PBEsol+DMFT run on Fe9Se7S in F-43m finished: largest lasting moment of a d shell in the paramagnet = 1.894 μB, largest instantaneous moment of a d shell = 2.381 μB, mass enhancement of the quasiparticles = 4.241
DFT-r2SCAN run on Sr2RhGa(11-20) in R3m, #160, 8.6 Å thin film finished: work function = 2.83 eV
DFT-r2SCAN run on Mg3Cd3Zn2S8 in P-4, Ag substituting for Mg (site 1 of 2), 1 in 6 finished: substitution energy = 3.91 eV
DFT-r2SCAN run on Ga6AlAs4Sb3 in Cm, #8, neutral Ga_As center (site 1 of 4), 42-atom simulation cell, with respect to the elemental phases finished: formation energy = 1.96 eV
DFT-PBEsol run on LaCo2(11-20) in P6/mmm, #191, 7.8 Å thin film finished: surface energy = 1.68 J/m²
DFT-HSE06 run on TaRhSi(001) in Pnma, #62, 10.9 Å thin film finished: calculated band gap = 0.00 eV
DFT-r2SCAN run on B4P2AsSb(11-20) in R3m, #160, 8.4 Å thin film finished: mean distance to the nearest neighbour = 1.995 Å, distance between the film's outermost nuclei = 7.912 Å, shortest distance between two atoms = 1.905 Å
DFT-PBEsol run on RbCaVI5Cl in P1, #1 finished: largest spin moment on one atom = 1.936 μB, energy of mixing from RbCaVCl6 and RbCaVI6 in the P312 structure = -4.457 meV/atom
DFT-PBEsol run on Sc3Ni2Ga in P4/mmm, (110) surface, 4.5 Å film (remark: doubtful) finished: density of states within about 0.2 eV of the Fermi level = 0.874 states/eV per atom
WC run on Y2Rh2Au(100) in P4/mbm, #127, 7.1 Å thin film finished: density of states within about 0.2 eV of the Fermi level = 0.633 states/eV per atom
PET-OMAD-S (machine-learned potential) run on Zr2NbPd(110) in P4/mmm, #123, 9.5 Å thin film finished: surface energy = 1.68 J/m²
LAK run on NbAl8 in C2/m, #12, two solute atoms near each other (remark: doubtful: it includes the strain energy of another functional's geometry) finished: interaction energy of the pair (negative for attraction) = 0.339 eV